DFT results

Crystal  Symmetry  System  Functional  Remark  Result
Pt$_8$Pd(110) surface  I4/mmm  slab thickness = 11.7 Å  DFT (r2SCAN)  -  density of states within about 0.2 eV of the Fermi level 1.764 states/eV per atom
Ba$_2$CaRuO$_6$(110) surface  Fm$\bar{3}$m  slab thickness = 11.7 Å  vdW-DF2  not the ground state  density of states within about 0.2 eV of the Fermi level 0.330 states/eV per atom; spin polarisation near the Fermi level 96.11 %; largest spin moment on one atom 1.573 μB
Zr$_4$Ag(001) surface  I4/mmm  slab thickness = 10.6 Å  DFT (PBEsol)  -  density of states within about 0.2 eV of the Fermi level 1.125 states/eV per atom
ZrTi$_2$In$_5$(100) surface  I4/mmm  slab thickness = 8.5 Å  DFT-LDA  -  density of states within about 0.2 eV of the Fermi level 0.927 states/eV per atom
Co$_2$NiAl$_5$(100) surface  I4mm  slab thickness = 9.9 Å  v2-sregTM  -  density of states within about 0.2 eV of the Fermi level 0.516 states/eV per atom
V$_7$Ru$_5$(010) surface  Cmmm  slab thickness = 12.6 Å  hybrid DFT (HSE06)  -  density of states within about 0.2 eV of the Fermi level 0.525 states/eV per atom
ordered Hf$_{1.5}$Zr$_{0.5}$Co(110) surface  Pmc2$_1$  slab thickness = 11.4 Å  DFT (PBEsol)  -  density of states within about 0.2 eV of the Fermi level 0.844 states/eV per atom
MoRu2Ni  -  (100) film, about 8 Å thick ({11-20} on the underlying hexagonal axes), with Co for the outermost Ni  DFT (PBEsol)  -  density of states within about 0.2 eV of the Fermi level 1.205 states/eV per atom; spin polarisation near the Fermi level -7.53 %; largest spin moment on one atom 1.428 μB